Calculated properties

Compound	Space group	System	Theory	WF [eV]
TiCoAl4	-	(010) film, about 10 Å thick (on the ordered crystal's own axes), with Si for the outermost Al	PBEsol	4.5
Pt₄AuCu(110)	No. 123	slab thickness = 7.8 Å	r2SCAN+SOC	5.5